First-principles data

At the SevenNet-0 (machine-learned potential) level, Ta6PtSn (Pm-3) shows a V/N of 18.3 Å^3/atom.